{"compound": "LaSn", "system": "(001) slab, about 13 Å thick, with barium in place of the outermost lanthanum", "method": "HSEsol", "E_vac − E_F [eV]": 2.65}
{"compound": "orthorhombic SrCuO2(100) surface", "system": "8.9 Å thin film", "method": "r²SCAN", "E_vac − E_F [eV]": 2.80}
{"compound": "IrSn4(010) surface", "space_group": "#68", "system": "11.5 Å thin film", "method": "HSE06", "E_vac − E_F [eV]": 4.48}
{"compound": "Ca3Pd", "system": "(010) film, about 10 Å thick, with La for the outermost Ca", "method": "PBEsol", "E_vac − E_F [eV]": 2.69}
{"compound": "Ba2SrZn(110) surface", "space_group": "#99", "system": "11.4 Å thin film", "method": "PBEsol", "E_vac − E_F [eV]": 2.49}
{"compound": "Pd5Sn(110) surface", "space_group": "#67", "system": "9.1 Å thin film", "method": "WC", "E_vac − E_F [eV]": 5.01}
{"compound": "SiTe2", "system": "antimony substituting for silicon in a sheet, 1-in-8 replacement", "method": "TPSS", "remark": "doubtful", "E_vac − E_F [eV]": 4.80}
{"compound": "Y3Co(001) surface", "space_group": "#62", "system": "9.3 Å thin film", "method": "PBEsol", "E_vac − E_F [eV]": 3.39}
{"compound": "CoAl2TeO8(010) surface", "space_group": "#65", "system": "9.5 Å thin film", "method": "PBEsol", "E_vac − E_F [eV]": 6.99}
{"compound": "Y2CuGa(110) surface", "space_group": "#123", "system": "4.9 Å thin film", "method": "LDA", "E_vac − E_F [eV]": 3.43}
{"compound": "L21 ScAu2Al(110) surface", "system": "6.9 Å thin film", "method": "MS-B86bl", "E_vac − E_F [eV]": 3.91}
{"compound": "ScZr2Ni2(100) surface", "space_group": "#127", "system": "3.6 Å thin film", "method": "MS0", "E_vac − E_F [eV]": 3.36}
{"compound": "LaTi2Rh2(100) surface", "space_group": "#139", "system": "4.3 Å thin film", "method": "AM05", "E_vac − E_F [eV]": 2.87}
{"compound": "CrPd3Au", "space_group": "C2/c", "system": "(110) surface, 8.6 Å film", "method": "r2SCAN+rVV10", "remark": "not the ground state", "E_vac − E_F [eV]": 4.90}
{"compound": "HfTi2C2", "space_group": "R-3m", "system": "(11-20) surface, 6.3 Å film", "method": "r2SCAN+SOC", "E_vac − E_F [eV]": 3.26}
{"compound": "La2FeCoCGe2", "space_group": "Cm", "system": "(010) surface, 6.0 Å film", "method": "r²SCAN", "E_vac − E_F [eV]": 3.46}